{"formula": "4H-SiC", "sg": "P63mc", "case": "Ag on Si's site, 4H polytype, charge +1, spin 1, on the hexagonal site of Si, about C1 symmetry, nucleus: Si with 4 C at 1.85 to 1.89 Å, 1.85 Å from the atom with the most spin", "xc": "PBEsol on HSE06 geometries", "remark": "the isotropic part lacks core polarization", "²⁹Si isotropic hyperfine coupling constant [MHz]": 7.24, "axial spin-dipolar term b of the ²⁹Si A-tensor (A∥ = a_iso + 2b) [MHz]": -0.32}
{"formula": "diamond cubic Si", "sg": "Fd-3m", "case": "C on Si's site next to In on Si's site, charge 0, spin 1/2, about Cs symmetry, nucleus: Si with 4 Si at 2.36 Å, 3.78 Å from the atom with the most spin, mean of 2 alike, the higher in isotropic coupling's size of 2 such", "xc": "r2SCAN on HSE06 geometries", "remark": "the cell is far too small for this state; the isotropic part lacks core polarization", "²⁹Si isotropic hyperfine coupling constant [MHz]": -5.99, "axial spin-dipolar term b of the ²⁹Si A-tensor (A∥ = a_iso + 2b) [MHz]": -3.07}